{"formula": "Nb2GeC MAX phase", "sg": "P63/mmc", "xc": "r²SCAN+SOC", "formation energy [eV/atom]": -0.63}
{"formula": "AlB2-type TaB2", "sg": "P6/mmm", "xc": "RPA@r²SCAN", "formation energy [eV/atom]": -0.67, "experimental value": "formation enthalpy -209.3 kJ/mol, or -0.7231 eV/atom (hexagonal)"}
{"formula": "ZnRh2Mo", "sg": "P4/mmm", "xc": "HSE06", "formation energy [eV/atom]": -0.40}
{"formula": "InCsO2", "sg": "R-3m", "xc": "PBEsol+D3", "formation energy [eV/atom]": -1.81}
{"formula": "CuAuSb2Se4", "sg": "I-4", "xc": "SCAN+rVV10", "formation energy [eV/atom]": 0.05}
{"formula": "Ni2Co2GeSi", "sg": "P4mm", "xc": "HSE06", "remark": "doubtful", "formation energy [eV/atom]": -0.22}
{"formula": "TiPdIrAu", "sg": "I-4m2", "xc": "r2SCAN", "formation energy [eV/atom]": -0.50}
{"formula": "VCu2Al", "sg": "Fm-3m", "xc": "LDA", "remark": "doubtful: it includes the strain energy of another functional's geometry", "formation energy [eV/atom]": -0.03}
{"formula": "K5NaO2Po", "sg": "P4/mmm", "xc": "LDA", "formation energy [eV/atom]": -1.11}
{"formula": "IrY2Si2", "sg": "P4/mbm", "xc": "LDA", "formation energy [eV/atom]": -1.04}
{"formula": "Au4Cs6BrCl", "sg": "I4/mmm", "xc": "LDA", "remark": "doubtful: it includes the strain energy of another functional's geometry", "formation energy [eV/atom]": -0.78}
{"formula": "Ga2Te2Se", "sg": "Cm", "xc": "vdW-DF2", "formation energy [eV/atom]": -0.28}